Simulation summary

When Ag substituting for Si in 4H-carborundum (P6_3mc) (4H polytype, charge +1, spin 1, on the hexagonal site of Si, about C1 symmetry, nucleus: C with 3 Si at 1.85 to 1.89 Å and 1 Ag at 2.12 Å, 3.51 Å from the atom with the most spin) is calculated with r2SCAN on HSE06 geometries, the local spin population from Voronoi analysis is 0.261 electrons.

When W on Hf's site next to interstitial H in monoclinic HfO2 (P21/c) (charge -1, spin 1, about C1 symmetry, nucleus: Hf with 7 O at 2.03 to 2.27 Å, 3.3 Å from the atom with the most spin) is calculated with HSE, the local spin population from Voronoi analysis is 0.005 electrons, the net s-electron spin within the atom's projector augmented-wave sphere is 0.001 electrons and the d contribution to the site's PAW-sphere spin magnetisation is 0.004 electrons.

When Ga on Si's site next to Pt on Si's site in diamond cubic Si (Fd-3m) (charge 0, spin 1/2, about Cs symmetry, nucleus: Si with 1 Pt at 2.33 Å and 3 Si at 2.35 to 2.39 Å, 2.33 Å from the atom with the most spin, mean of 2 alike) is calculated with r2SCAN on HSE06 geometries, the local spin population from Voronoi analysis is 0.063 electrons.

When Mo on Zr's site in monoclinic ZrO2 (P21/c) (charge +1, spin 1/2, about C1 symmetry, nucleus: Zr with 7 O at 2.03 to 2.28 Å, 3.32 Å from the atom with the most spin) is calculated with DD-PBE0 on HSE06 geometries, the local spin population from Voronoi analysis is 0.001 electrons.